compound  space group  system  method  result  observed
Ir2Co2SiGe  P4mm  1 + 1 superlattice  DFT-PBEsol  DOS within ~0.4 eV of EF 1.084 states/eV per atom; spin polarization P close to the Fermi level -17.12 %; highest spin magnetic moment among all atomic sites 0.591 μ_B  -
alpha-tungsten  -  -  DFT-PBEsol  DOS within ~0.4 eV of EF 0.491 states/eV per atom; VRH shear modulus G 157.3 GPa; VRH Young's modulus 406.1 GPa; single-crystal elastic constant C11 548.1 GPa; single-crystal elastic constant C12 211.3 GPa; single-crystal elastic constant C44 150.3 GPa  shear modulus 157 GPa (polycrystal, 298 K), Young's modulus 407 GPa (bcc, 298 K), C11 522.7 GPa (bcc, 298 K), C12 204 GPa (bcc, 298 K), C44 151 GPa (bcc, single crystal, 298 K)
Hf3Zr3MnInBi  P-6  1 + 1 superlattice  DFT (LDA)  DOS within ~0.4 eV of EF 0.996 states/eV per atom  -
CoNiPt2  Pmmm  3 + 3 superlattice  DFT-r2SCAN  DOS within ~0.4 eV of EF 0.953 states/eV per atom; spin polarization P close to the Fermi level -59.21 %; highest spin magnetic moment among all atomic sites 2.132 μ_B  -
Zr2TaSb  P4/mmm  -  SCAN  DOS within ~0.4 eV of EF 0.646 states/eV per atom  -
Rh5Sn  Cmmm  -  BEEF-vdW  DOS within ~0.4 eV of EF 1.230 states/eV per atom  -
Au2In3  P-3m1  -  DFT-r2SCAN  DOS within ~0.4 eV of EF 0.344 states/eV per atom  -
BaAu3Ga  I4mm  -  vdW-DF-cx  DOS within ~0.4 eV of EF 0.430 states/eV per atom  -